DFT results

We ran r2SCAN molecular dynamics on the recoil ejection of GeH from the surface of (2×1) Ge(100) dimer surface with OH–dimer–H units, OH consistently on the same side of the row (single trajectory, recoil energy 8.223 eV, whole GeH group kicked along the outward surface normal, 3 Ge–Ge bonds to the surface, group's Ge atom 2.12 Å below the topmost atom, 1.28 nm² cell, 0 K) and found that its magnetisation integrated within the GeH group's atomic spheres at t = 124.71 fs is 0.22 Bohr magnetons, its magnetisation integrated within the GeH group's atomic spheres at t = 154.81 fs is 0.33 Bohr magnetons and its magnetisation integrated within the GeH group's atomic spheres at t = 187.88 fs is 0.32 Bohr magnetons.